First-principles data

Mn-substituted InGaZnO4 (R3m, 11.1% of the Zn sublattice, 1.4×10²¹ cm⁻³), crystal with separate Ga and Zn layers, neutral dopants in a periodic supercell, undoped r2SCAN lattice parameters, without SOC by HSE06 on r²SCAN geometries (remark: not checked against measurements) -> host-core-aligned shift of the conduction band minimum (CBM) with doping 0.030 eV, unfolded weight at the conduction band edge Ec 99 %, fraction of the conduction band edge state on manganese 0.8 %, spin splitting at the bottom of the conduction band (E_minority − E_majority) 0.028 eV
SiGe (F-43m) with Mg on 1.56% of the Si sites (3.7×10²⁰ cm⁻³), ordered alloy, periodic array of neutral dopants, at the undoped r2SCAN lattice, no spin-orbit coupling by LAK on r²SCAN geometries (remark: not checked against measurements; its carriers are neither clearly free nor bound) -> host-core-aligned shift of the conduction band minimum (CBM) with doping 0.033 eV, unfolded weight at the conduction band edge Ec 98 %, fraction of the conduction band edge state on magnesium 0.2 %, spin splitting at the bottom of the conduction band (E_minority − E_majority) 0.007 eV